Simulation summary

| crystal | case | functional | remark | mean F-Si ICOHP for added F bonded to 1 Si [eV] | mean ICOBI per F–Si bond, added F with 1 Si neighbours |
|---|---|---|---|---|---|
| 4H-SiC(11-20), clean before adsorbing 3.7 F nm⁻² | 1.07 nm² cell | r2SCAN+rVV10 | from a provisional projection | -8.78 | 0.66 |